First-principles data

Compound	Space group	Theory	Modulus of rigidity (G) [GPa]	Elastic modulus [GPa]
CsTi2W5Bi	P4/nmm	r²SCAN+rVV10	32	78
TiV(PO4)3	R-3, no. 148	r²SCAN+U+rVV10	44	107
CoNi4Zn4Ge2	Immm, no. 71	LDA	55	150
YBi3O6	I-42m, no. 121	r²SCAN+U	34	86
BeSi4O9	Ccc2	r²SCAN	45	109
BaCoGeO	P4/nmm, no. 129	r²SCAN+rVV10	51	131
Ag5CuV2O8	P1, no. 1	r²SCAN	16	44
KTa4BTe4	Ima2, no. 46	r²SCAN	11	29
Zr3Pd2InN	Fd-3m	GGA-PBEsol	71	186
Cu2CdSiTeSe3	Cm, no. 8	r²SCAN	25	67
PtCu2Be8Zn	P-4m2, no. 115	r²SCAN	135	313
Ra4Hg4As	P-3m1, no. 164	r²SCAN+D4	7	19